First-principles data

G0W0@ωB97X-D3(BJ)//ωB97X-D3(BJ) gives gaseous Ir(C5Me5)(C2H4) (name: (ethylene)(pentamethylcyclopentadienyl)iridium) (remark: not checked against measurements) a binding energy of occupied level 19 (counted from the highest, with levels of like energy grouped) of 17.1 eV, a binding energy of occupied level 20 (counted from the highest, with levels of like energy grouped) of 18.3 eV, a binding energy of occupied level 21 (counted from the highest, with levels of like energy grouped) of 20.3 eV, a binding energy of occupied level 22 (counted from the highest, with levels of like energy grouped) of 23.0 eV, a binding energy of occupied level 23 (counted from the highest, with levels of like energy grouped) of 24.5 eV and a binding energy of occupied level 24 (counted from the highest, with levels of like energy grouped) of 27.3 eV.
PBE0-D3(BJ)//ωB97X-D3(BJ) predicts that the gas-phase dissociative electron attachment e⁻ + Se(NEt2)(OH) → Se(OH)⁻ + NEt2 (remark: not checked against measurements) has a thermochemical threshold energy at 0 K of 0.48 eV.
ωB97M-V//ωB97X-D3(BJ) predicts that MoI$_4$ + N$_2$H$_4$ → Mo(NH$_2$NH)I$_3$ + HI (gas-phase protonolysis) has a Eckart tunneling factor at the highest transition state (100 °C) of 1, a Eckart tunneling factor at the highest transition state (200 °C) of 1, a Eckart tunneling factor at the highest transition state (300 °C) of 1 and a Eckart tunneling factor at the highest transition state (400 °C) of 1.
PBEsol (partly with r2SCAN force constants) + T-matrix and Boltzmann transport gives Sn on Ga's site in ZnInGaO4 [R3m] (ordered model, charge +1, no free-carrier scattering, 1e20 defects/cm³) (remark: the same calculation in r2SCAN missed its lab check on dopants that give free carriers; the defect's scattering is probably a little low; the real, disordered material conducts heat much less well) a mean phonon-defect scattering rate (1.5 THz) of 0.83 ns⁻¹.
r²SCAN predicts that a pair made of S substituting for O and Hf substituting for Si in alpha-quartz silica [P3$_2$21] (lowest-energy configuration for each charge state) (remark: not checked against measurements) has a transition level above valence band (+1/0) of 1.34 eV, a pressure coefficient of the transition level's height above the valence band (+1/0) of 97 meV/GPa and a pressure coefficient of the transition level's depth below the conduction band (+1/0) of -4 meV/GPa.
optB88-vdW//rev-vdW-DF2 predicts that the reaction Al(CH3)3* → Al(CH3)2* + CH3* on Rh(111) precovered with 1.9 acac per nm² (1.57 nm² cell, acac: acetylacetonate) (remark: the same calculation in rev-vdW-DF2 missed its lab check on clean surfaces' barriers; the clean surface's cell may differ in width) has an energy of the transition state less that on the clean surface, both relative to the gas of 0.31 eV.
r2SCAN ΔSCF predicts that a Ti atom (bonded to 1 O at 2.08 Å, 1 C at 2.10 Å and 4 Al at 2.73 to 3.08 Å; bonded to the added O; 1.8 Å into the electrode from the electrode's outer plane) at O on C's site (2.0 Å into the electrode from the electrode's outer plane) in a stack of HfO$_2$ (amorphous) contacted on both sides by Ti$_3$AlC(001) (remark: atoms' shifts narrowly missed their lab check; one small model of the interface; the stack's own moments are left out) has a core-level Ti 2p3/2 binding energy (from the Fermi level, calibrated to one measured line) of 454.34 eV and a core-level Ti 2p binding-energy shift (relative to the mean line inside the electrode without the defect) of 0.11 eV.
transition-state theory on rev-vdW-DF2//r2SCAN+rVV10 gives the etch step Br2(g) → Br (on a further Si) + Br (on a further Si), with the surface's Si-Si parted, and Si-H formed (the first reaction of Br2 near the Si-Si back bond of (*Si)SiBr3; once the site has reacted with 2 HBr) on (2×1)-reconstructed Si(100) surface with each dimer atom capped by a single H (A$_{cell}$ = 1.18 nm²) (remark: r2SCAN+rVV10 missed its lab check on barriers; another bond may react more easily) a log10 of the rate of crossing the barrier in s⁻¹ (from the gas at 1 Torr, per free site, 25 °C) of -8.4, a log10 of the rate of crossing the barrier in s⁻¹ (from the gas at 1 Torr, per free site, 250 °C) of -4.2, a log10 of the rate of crossing the barrier in s⁻¹ (from the gas at 1 Torr, per free site, 600 °C) of -1.8, a log10 of the rate constant of crossing the barrier in s⁻¹ (from the adsorbed state, 25 °C) of -4.4, a log10 of the rate constant of crossing the barrier in s⁻¹ (from the adsorbed state, 250 °C) of 2.4 and a log10 of the rate constant of crossing the barrier in s⁻¹ (from the adsorbed state, 600 °C) of 6.1.
LAK with a full core hole on r2SCAN geometries gives an O atom (neighbours Ga at 1.81 Å (which has 4 O), Zn at 1.87 Å (4 O), Zn at 2.07 Å (5 O); 2.63 Å from the defect) at an O vacancy (charge +2; the missing O was bonded to 2 Ga and 2 Zn; nearest metals Ga at 2.2 Å, Zn at 2.4 Å, Zn at 2.5 Å, Ga at 2.6 Å and Ga at 3.2 Å) in amorphous oxide of Ga and Zn in the atomic ratio 1:1 (1 eV line broadening, absolute energy scale set by the measured peak of ZnO) (remark: not checked against measurements; a learned potential made the glass) a peak cross-section of the O K-edge absorption (1st of 4 peaks) of 0.99 Mb, a peak cross-section of the O K-edge absorption (2nd of 4 peaks) of 0.47 Mb, a peak cross-section of the O K-edge absorption (3rd of 4 peaks) of 0.43 Mb and a peak cross-section of the O K-edge absorption (4th of 4 peaks) of 0.43 Mb.
r²SCAN predicts that Te at the coincidence interface of Cu(111) with β-Si3N4(0001) (one solute atom per 0.50 nm², matched at 9:1 surface cells, rotated by 0°, Si3N4 strained by -0.3% and -0.3%) (remark: not checked against measurements; an idealized interface, with no sites tried inside the Si3N4) has a segregation energy from a substitutional site in bulk Cu (negative if bound) (most stable site) of -0.95 eV.
r²SCAN predicts that a regular C–C bond in the near-interface region of SiO$_2$-covered 4H-SiC polar surfaces (structural model 4) (1.1 Å into the 4H-SiC from interface 1, the Si face, (0001), of 4H-SiC against SiO2, total charge 0, reaction: C-C + H2S → C-SH + H-C) (remark: one path at one site in one model; an end point may not be fully relaxed; more than one step, with one saddle converged; the path dips below its end; not checked against measurements) has a reverse barrier of 1.60 eV.
r²SCAN predicts that a Zn atom (bonded to 4 O at 1.87 to 2.09 Å) in amorphous Ga-Zn oxide (Ga:Zn = 1:5) (defect-free, quenched sample 7) (remark: such values missed their lab check; a learned potential made the glass) has a quadrupole coupling C_Q of ⁶⁷Zn of -26.0 MHz and a field-gradient asymmetry η of 0.57.